[PBEsol] cubic NaGe3 (Pm-3m): formation energy from the elements = 0.10 eV/atom
[PBEsol] monoclinic ordered PtS0.75Se0.75Te0.5 (Pm), -1.6% axial strain in the [010] direction: N(E) within ~0.4 eV of EF = 0.243 states/eV per atom, E(ε) − E(0) = 2.008 meV/atom, σ_uniaxial (tensile > 0) = -1.923 GPa
[HSE06] trigonal ordered Na0.5Li0.5Te0.25Se0.75 (P3m1), under an applied pressure of 1 GPa: theoretical Eg = 0.85 eV
[r2SCAN] orthorhombic GaAl2N3 (C222): a-axis lattice constant = 4.415 Å, b-axis lattice constant = 13.24 Å, unit-cell edge length c = 4.409 Å, ρ_calc = 4.270 g cm⁻³, average distance from each atom to its closest neighbor = 1.900 Å, shortest Ga–neighbor distance in the first coordination shell = 1.950 Å